C3 Hf2 Nb1 [P-3m1, trigonal]; the Boltzmann equation for a metal (r2SCAN, scaled by Ziman's formula, with PBEsol's spin-orbit correction); r2SCAN Ziman electron-phonon resistivity at 77 K, SOC-corrected where applicable: 2.92 μΩ-cm
Pt1 Y2 [Pnma, orthorhombic]; the Boltzmann equation for a metal (r2SCAN, scaled by Ziman's formula, with PBEsol's spin-orbit correction); r2SCAN Ziman electron-phonon resistivity at 77 K, SOC-corrected where applicable: 24.34 μΩ-cm
Zr2PbC [P63/mmc]; the Boltzmann equation for a metal (r2SCAN, scaled by Ziman's formula, with PBEsol's spin-orbit correction); r2SCAN Ziman electron-phonon resistivity at 77 K, SOC-corrected where applicable: 3.42 μΩ-cm
Al1 Lu1 Si1 [Cmcm, orthorhombic]; the Boltzmann equation for a metal (r2SCAN, scaled by Ziman's formula, with PBEsol's spin-orbit correction); r2SCAN Ziman electron-phonon resistivity at 77 K, SOC-corrected where applicable: 1.86 μΩ-cm
Ag2 As1 Cu1 Te4 [I-42m, tetragonal]; the Boltzmann equation for a metal (r2SCAN, scaled by Ziman's formula, with PBEsol's spin-orbit correction); r2SCAN Ziman electron-phonon resistivity at 77 K, SOC-corrected where applicable: 37.24 μΩ-cm
ZrIrSi [Pnma]; the Boltzmann equation for a metal (r2SCAN, scaled by Ziman's formula, with PBEsol's spin-orbit correction); r2SCAN Ziman electron-phonon resistivity at 77 K, SOC-corrected where applicable: 17.32 μΩ-cm
Ge2 Hf2 Zr1 [P4/mbm, tetragonal]; the Boltzmann equation for a metal (r2SCAN, scaled by Ziman's formula, with PBEsol's spin-orbit correction); r2SCAN Ziman electron-phonon resistivity at 77 K, SOC-corrected where applicable: 6.85 μΩ-cm
La4 Se3 Sn1 [I4/mmm, tetragonal]; the Boltzmann equation for a metal (r2SCAN, scaled by Ziman's formula, with PBEsol's spin-orbit correction); r2SCAN Ziman electron-phonon resistivity at 77 K, SOC-corrected where applicable: 5.61 μΩ-cm
C49 HfSi2; the Boltzmann equation for a metal (r2SCAN, scaled by Ziman's formula, with PBEsol's spin-orbit correction); r2SCAN Ziman electron-phonon resistivity at 77 K, SOC-corrected where applicable: 1.93 μΩ-cm
Hf6 N2 O1 [P-31m, trigonal]; the Boltzmann equation for a metal (r2SCAN, scaled by Ziman's formula, with PBEsol's spin-orbit correction); r2SCAN Ziman electron-phonon resistivity at 77 K, SOC-corrected where applicable: 18.87 μΩ-cm
Ir1 Sb2 Zr6 [P-62m, hexagonal]; the Boltzmann equation for a metal (r2SCAN, scaled by Ziman's formula, with PBEsol's spin-orbit correction); r2SCAN Ziman electron-phonon resistivity at 77 K, SOC-corrected where applicable: 9.23 μΩ-cm
Hf2CBi [P63/mmc], spin-orbit: if heavy; the Boltzmann equation for a metal (r2SCAN, scaled by Ziman's formula, with PBEsol's spin-orbit correction); r2SCAN Ziman electron-phonon resistivity at 77 K, SOC-corrected where applicable: 4.27 μΩ-cm